Computed values

## C<sub>7</sub>H<sub>4</sub>BrN in P2<sub>1</sub>/c
r²SCAN+rVV10 shifted to the HSE06 gap results
direct absorption onset at α = 1 μm⁻¹: 4.57 eV
computed E<sub>onset</sub> − E<sub>g</sub>: 0.08 eV
direct absorption onset at α = 10 μm⁻¹: 4.66 eV
direct absorption coefficient at 589 nm: 0.00 per μm
ideal solar cell efficiency η (thickness L = 0.5 μm, direct absorption): 0.0 %